DFT results

| Compound | Theory | Remark | Exchange rate per path with a surface atom at 25 °C [s⁻¹] | Exchange rate per path with a surface atom at 100 °C [s⁻¹] | Exchange rate per path with a surface atom at 250 °C [s⁻¹] | Exchange rate per path with a surface atom at 400 °C [s⁻¹] |
|---|---|---|---|---|---|---|
| Co monomer on Ta(110) with a quarter of the first-layer atoms replaced by Sb | transition-state theory on r²SCAN+rVV10 | not checked against measurements; the adatom is metastable, as it's lower once it enters or rearranges the surface; the adatom is partly embedded, or the surface buckles under it; functionals disagree on its spin; the added element's arrangement is assumed; the prefactor is assumed, and may be tenfold off | 2.2e+06 | 4.2e+07 | 1.2e+09 | 7.4e+09 |